DFT results

r2SCAN ΔSCF on r2SCAN+rVV10 geometries run on OH-terminated α-cristobalite SiO2(101) bearing 4.9 single Si–OH groups per square nanometer, C atom (in a molecule with no bond to the surface; bonded to O and Co; one of 2 alike) of intact adsorbed CoCp(CO)2, at a coverage of 0.61/nm² (remark: its lab check passed, but had no case like this) finished: C 1s BE (vs. E_vac of the adsorbate-free surface, one-point calibration to experiment) = 293.20 eV